With r2SCAN, we obtain for an O atom (bonded to 2 Ga and 1 Zn; to 1 In, 1 Ga and 1 Zn without the defect; 3.66 Å from the defect) at an O vacancy holding two H (charge 0; as one H on metal and a hydroxyl; the missing O was bonded to 3 In; nearest metals In at 2.0 Å, In at 2.1 Å, In at 2.3 Å, Zn at 3.0 Å and Zn at 3.2 Å) in amorphous InGaZnO4 (remark: not checked against measurements; a learned potential made the glass; it may ionize in a larger cell; includes a lasting rearrangement of the glass; with the core hole its sign may differ) an initial-state O 1s binding-energy shift (relative to its element's mean in the defect-free film) of 0.31 eV and an initial-state O 1s binding-energy shift (relative to the same atom without the defect) of 0.31 eV.
Calculations on SiH2I adspecies on the Si termination of TaSi2(10-12) with rev-vdW-DF2 yield a shortest bond from adsorbate Si to surface Si of 2.32 Å, a shortest bond from adsorbate Si to surface Ta of 2.84 Å, a shortest bond from adsorbate H to surface Ta of 2.00 Å, a longest Si-H bond length within the adsorbate of 1.60 Å and a Si-I bond length within the adsorbate of 2.50 Å.
With rev-vdW-DF2, we obtain for an adlayer of hfac on Ru(0001) (1.59 nm² cell, hfac: hexafluoroacetylacetonate) (remark: not checked against measurements; a forced packing, past saturation) a mean formation energy per adsorbate (3.8 per nm², against H2O(g), CH4(g), HF(g) and H2(g)) of 9.26 eV and a mean formation energy per adsorbate (4.4 per nm², against H2O(g), CH4(g), HF(g) and H2(g)) of 9.84 eV.
With scalar-relativistic r²SCAN, we obtain for an isolated neutral Ne–Co atom pair (lowest-energy electronic solution found) an energy of the next electron configuration found above the lowest (1.3 Å apart) of 0.27 eV, an energy of the next electron configuration found above the lowest (1.4 Å apart) of 0.22 eV, an energy of the next electron configuration found above the lowest (1.5 Å apart) of 0.02 eV, an energy of the next electron configuration found above the lowest (1.6 Å apart) of 0.18 eV, an energy of the next electron configuration found above the lowest (1.8 Å apart) of 0.18 eV and an energy of the next electron configuration found above the lowest (2 Å apart) of 0.11 eV.
Calculations on the decomposition of surface-bound RhCl(PF3) to surface-bound Rh(PF3) and chlorine adatom on Rh(211) with RPBE//rev-vdW-DF2 yield an activation barrier from the adsorbed reactant of 0.01 eV.
With r2SCAN, we obtain for interstitial sodium diffusion in alpha-alumina (path: the lowest for long-range travel within one plane, charge +1) (remark: not checked against measurements) a lowest principal value of the saddle's elastic dipole less the ground state's orientation average (positive if it expands the crystal) of 2.2 eV, a middle principal value of the saddle's elastic dipole less the ground state's orientation average (positive if it expands the crystal) of 3.9 eV and a highest principal value of the saddle's elastic dipole less the ground state's orientation average (positive if it expands the crystal) of 20.3 eV.
With rev-vdW-DF2//r²SCAN+rVV10, we obtain for the reaction Zr* + F* + C2H6(g) → Zr(C2H5)* + HF(g) at a top Zr atom (originally bonded to 6 F) on β-ZrF4(-111) (1.80 nm² cell) (remark: not checked against measurements) a reaction energy of the ligand's uptake of 2.35 eV.
Calculations on the CH3 + Cl channel of gas-phase CH3Cl dissociation with PBE0-D3(BJ)//ωB97X-D3(BJ) (remark: not checked against measurements) yield a bond dissociation energy at 0 K of 3.54 eV.
With ωB97M-V//ωB97X-D3(BJ), we obtain for the gas-phase dissociation Ru(CO)4(NCMe)⁺ → Ru(CO)3(NCMe)⁺ + CO (NCMe: acetonitrile) (remark: not checked against measurements; far from the other functionals) a dissociation energy at 0 K of 0.90 eV.
With RPBE-D3//r²SCAN+rVV10, we obtain for CF2 adsorption on OH- and H-covered Si(100)-2×1, one OH and one H per dimer, all OH on the same side of the row (coverage 0.85 per nm², reacted: CHF2 (with H from the surface, on O)) (remark: not checked against measurements; other products may be lower) a reactive adsorption energy from the gas (negative if exothermic) of -2.46 eV.
Calculations on Al0.67Sc0.33N (wurtzite), Y content 12.5% of cation sites (stress-free, one Al26Sc16Y6N48 SQS, homogeneous ferroelectric reversal along the path through the layered-hexagonal nonpolar reference) with PBEsol (remark: the same calculation in r2SCAN+rVV10 missed its lab check; real films switch at far lower fields) yield an intrinsic coercive field from the path's steepest slope (forward) of 8.7 MV/cm and an intrinsic coercive field from the path's steepest slope (backward) of 8.3 MV/cm.
With HSE06+rVV10 on r²SCAN+rVV10 geometries, we obtain for one Cs atom on a free-standing trigonal-prismatic (1H) MoS2 monolayer lacking one S atom in the upper face and the S atom directly beneath it (remark: not checked against measurements; assumes that the spin changes freely) a barrier to pass through the sheet from where it lands of 7.57 eV.
Calculations on an O atom (of a hydroxyl; neighbours In at 2.11 Å (which has 6 O), In at 2.13 Å (6 O); H at 0.973 Å; 0.97 Å from the defect) at interstitial H (charge +1; as a hydroxyl; nearest metals In at 2.6 Å, In at 2.6 Å, Ga at 2.7 Å, In at 3.1 Å and Zn at 3.2 Å) in amorphous In-Ga-Zn-O (In:Ga:Zn = 10:1:1) with r²SCAN with half a core hole (remark: such values missed their lab check; a learned potential made the glass) yield a shift of the onset of the O K-edge absorption (relative to the same atom without the defect) of 2.58 eV and a shift of the centroid of the O K-edge absorption (relative to the same atom without the defect) of 1.42 eV.
Calculations on the reaction Ti(N(CH3)2)2(NH)Cl* → Ti(N(CH3)2)2Cl* + NH* on N/Ti-terminated TiN(100) with harmonic transition-state theory on r²SCAN+rVV10//rev-vdW-DF2 (remark: the same calculation in rev-vdW-DF2 missed its lab check on barriers) yield a log10 of the forward rate constant in s⁻¹ (200 °C) of -16.3, a log10 of the forward rate constant in s⁻¹ (300 °C) of -11.0, a log10 of the forward rate constant in s⁻¹ (400 °C) of -7.3 and a log10 of the backward rate constant in s⁻¹ (300 °C, per site at unit coverages) of 7.1.
Calculations on the reaction CH3* + H* → CH4(g) (recombinative desorption) at two neighbouring top atoms (Ga-CH3 and Ga-H) on otherwise H-covered GaN(0001), strained by −1.5% in its plane (H on three top atoms in four, 1.02 nm² cell) with rev-vdW-DF2//r²SCAN+rVV10 (remark: not checked against measurements) yield a reaction energy (to the separated products) of 1.94 eV, a reaction energy (to the adsorbed products, before desorption) of 1.80 eV and a desorption energy of the gaseous product of 0.14 eV.
With detailed balance with unit sticking on optB88-vdW//rev-vdW-DF2, we obtain for adsorbed HCHO on Al/Ir-terminated IrAl(110) (remark: the same calculation in rev-vdW-DF2 missed its lab check on binding energies) a log10 of the desorption rate constant in s⁻¹ (200 °C) of 4.3, a log10 of the desorption rate constant in s⁻¹ (300 °C) of 6.6 and a log10 of the desorption rate constant in s⁻¹ (400 °C) of 8.2.
With r²SCAN with semicore states, we obtain for a Ga atom (bonded to 4 O at 1.82 to 1.88 Å) (the lower in coupling of 2 such) in amorphous ternary oxide containing indium and gallium in a mole ratio of 1 to 1 (quenched structure 3, no defects) (remark: such values missed their lab check; a learned potential made the glass) a quadrupole coupling C_Q of ⁷¹Ga of -10.3 MHz.
Calculations on the gas-phase dissociative ionization e⁻ + BF3(thf) → BF2(thf) + F⁺ + 2 e⁻ (thf: tetrahydrofuran) with r²SCAN-D4//ωB97X-D3(BJ) (remark: not checked against measurements) yield a thermochemical threshold energy at 0 K of 24.77 eV.
With r2SCAN, we obtain for H_i in a-In-Ga-Zn-O (In:Ga:Zn = 2:1:2) (charge +1, hydroxyl configuration, O coordinated to Zn at 1.92 Å and In at 2.18 Å, second-nearest O to H at 1.77 Å) (remark: a learned potential made the glass; this method's wavenumbers just missed their lab check) a harmonic O-H stretch wavenumber of 3226 cm-1, a O-H bond length of 0.990 Å and a Bader charge of H of 0.60 e.
Calculations on vacancy-compensated Be-doped Pca2₁ HfO2, Be on 3.12% of cation sites and vacancies on 1.56% of O sites ((001) film, in-plane biaxial strain -2%, a single quasi-random Hf31BeO63 configuration) with r²SCAN+rVV10 yield a density of 10.542 g/cm³ and an effective polar phonon frequency of 327 cm-1.
With r²SCAN+rVV10, we obtain for atomic O adsorbed on bare amorphous HfO2 (coverage 0.84 per nm²) (remark: one small patch, and a learned potential made the glass) a shortest bond from adsorbate O to surface Hf of 2.18 Å and a shortest bond from adsorbate O to surface O of 1.48 Å.
With ωB97M-V//ωB97X-D3(BJ), we obtain for the gas-phase dissociative ionization e⁻ + AlCl3 → AlCl2⁺ + Cl + 2 e⁻ (remark: not checked against measurements) a thermochemical threshold energy at 0 K of 12.74 eV.
With RPBE//rev-vdW-DF2, we obtain for CH3CH2CH2C* → CH3CH2CHC* + H* on the Si-terminated tetragonal WSi2(112) surface (remark: not checked against measurements) a reaction energy (each species adsorbed separately) of 0.25 eV.
Calculations on the gas-phase reaction SnH3Et → SnH2 + C2H6 with r²SCAN-D4//PBE0-D3(BJ) (remark: not checked against measurements) yield a reaction enthalpy at 298 K of 57.8 kJ/mol.